According to r2SCAN+rVV10, a single Au adatom on graphene under 3% of biaxial tension has a nearest-neighbor C distance at the saddle point of the minimum-barrier hop of 2.44 Å, a vertical distance above the clean surface's outermost atom at the saddle of the minimum-barrier hop of 2.39 Å, a Bader charge at the transition state for the most favourable hop of -0.06 e and an abs(m_s) of the adatom from Hirshfeld partitioning, saddle point of the lowest-barrier hop of 0.80 Bohr magnetons.
At the r2SCAN+rVV10 level, an individual Co atom on an uncovered TaC(100) substrate (remark: functionals disagree on its spin) shows a d_min(adatom–C) at the lowest-energy adsorption site of 1.82 Å, a z_ad − z_top(clean) at the lowest-energy site of 1.71 Å, a Bader charge at the most stable site of -0.04 e and an adatom spin moment magnitude (Hirshfeld) at the preferred adsorption site of 2.21 Bohr magnetons.